Computed values

With PET-MAD-S 1.6 (machine-learned potential), we obtain for PbGe7 (Pmm2) a bulk modulus of 54 GPa.